Calculated properties

r2SCAN+rVV10 gives BaCdSn$_2$F$_8$ (space group P2/m, #10) an electron effective mass m* of 0.84 m0.
r²SCAN predicts that recoil-free γ-ray resonance absorption by ruthenium-99 in Nb$_3$Ru (space group Fm$\bar{3}$m, #225) has an isomer shift (IS) at the Ru site relative to Ru metal of 0.08 mm/s and a Mössbauer quadrupole coupling of ruthenium of 0.00 mm/s.
r²SCAN gives YRuF$_6$ (space group C2/m, #12) an average QTAIM charge of Y of 2.43 e, an average QTAIM charge of Ru of 1.88 e and an average QTAIM charge of F of -0.72 e.
r²SCAN gives Cu2RhGa (space group F-43m) a lightness (L*) of 80, a CIE 1976 a* coordinate of 2, a yellowness (b*) of 8 and a chroma in the CIE L*a*b* colour space of 8.